Simulation summary

formula, space group, theory, result
HgSn(BO3)2, R-3, r²SCAN, volume 11.1 Å³/atom
RaCl2O4, C2/m, GW (G₀W₀@r2SCAN), theoretical band gap 6.05 eV